crystal & space group & functional & compression modulus [GPa] \\
\hline
potassium strontium phosphide KSrP & F-43m & DFT (PBEsol) & 29 \\